DFT results

HSE06 gives hexagonal WNi3 (#194) (remark: doubtful: it includes the strain energy of another functional's geometry) a total energy with respect to the I4/mmm structure of 64.00 meV per atom. r2SCAN gives hexagonal In (#194) (initially P63/mmc) a total energy with respect to the I4/mmm structure of 6.34 meV per atom.